{"formula": "alpha-aluminum(III) oxide", "case": "carbon atom occupying an aluminum lattice site complexed with a magnesium atom occupying an aluminum lattice site, q = +3, point group C1", "xc": "r2SCAN", "remark": "the ground state's spin is unsure", "average C–O bond length over 3 bonds to the defect C [Å]": 1.295, "total spin magnetic moment [Bohr magnetons]": 3}
{"formula": "rock-salt magnesium monoxide", "case": "carbon atom occupying an oxygen lattice site, defect charge +4, point group C3v", "xc": "PBEsol at r2SCAN's lattice", "average C–O bond length over 3 bonds to the defect C [Å]": 1.460}